Simulation summary

We ran r²SCAN on In2Ta4O11 (R-3c, no. 167) and found that its magnetization M is 0.00 μB per atom.

We ran r²SCAN+rVV10 on Li2BaSnTe4 (I-42m) and found that its magnetization M is 0.00 μB per atom.